Compound, Symmetry, Functional, [111] hole mass [m0]
Ca3Fe7O24Si6, "P1, no. 1", r²SCAN+U, 12